TS2, oxidation of Si-Si by H2O2 in water, cluster SiH(SiH3)2-SiH3 (silicon model), 6 further explicit waters, etchant at 1 mol/L, multistep oxidation; at this point: Si-O forms, Si-Si breaks, O-O breaks and H transfer by ωB97M-V/SMD//B3LYP-D4 -> Wiberg index of the scissile Si–Si bond to the leaving group 0.69, IAO-derived charge of the silicon center -0.03 e, IAO charge q(Si) of the leaving atom 0.67 e, Wiberg bond index of the forming Si–O bond 0.17
intermediate in the aqueous oxidation of the Si-Si bond of SiF3-SiH(SiH3)2 (a cluster model of silicon) by peracetic acid, 3 further explicit waters, etchant at 1 mol/L, multistep oxidation; at this point: adduct by ωB97M-V/SMD//B3LYP-D4 -> Wiberg index of the scissile Si–Si bond to the leaving group 0.84, IAO-derived charge of the silicon center 1.68 e, IAO charge q(Si) of the leaving atom -0.09 e, Wiberg bond index of the newly formed Si–O bond 0.50
first transition state in the aqueous oxidation of the Si-Si bond of Si(OH)3-Si(GeH3)3 (a cluster model of SiGe) by HO2⁻, 3 further explicit waters, etchant at 1 mol/L, multistep oxidation; at this point: Si-O forms by ωB97M-V/SMD//B3LYP-D4 -> Wiberg index of the scissile Si–Si bond to the leaving group 0.86, IAO-derived charge of the silicon center 1.55 e, IAO charge q(Si) of the leaving atom -0.10 e, Wiberg bond index of the forming Si–O bond 0.21
TS-1 of Si-Si bond breaking by the HF2⁻ anion in the silicon model cluster Si(OH)3-SiH2F in aqueous solution, 3 further explicit waters, etchant at 1 mol/L, associative path; at this point: Si-F forms by ωB97M-V/SMD//B3LYP-D4 -> Wiberg index of the scissile Si–Si bond to the leaving group 0.86, IAO-derived charge of the silicon center 1.52 e, IAO charge q(Si) of the leaving atom 0.81 e, Wiberg bond index of the forming Si–F bond 0.24